Simulation summary

- cubic Cs₂AgYI₆ (Fm3̄m, No. 225): GGA-PBEsol density 4.849 g cm⁻³, avg. NN distance rNN 3.208 angstrom, cell length a 11.88 angstrom, average distance from the I site to its 2 nearest neighbors 2.970 angstrom
- Nb2O5 (I4/mmm): GGA-PBEsol density 3.395 g cm⁻³, avg. NN distance rNN 1.898 angstrom, cell length a 5.210 angstrom, length of lattice vector c 9.581 angstrom, average distance from the Nb site to its 5 nearest neighbors 1.906 angstrom [expt.: Nb2O5 (monoclinic): density 4.6 g/cm³]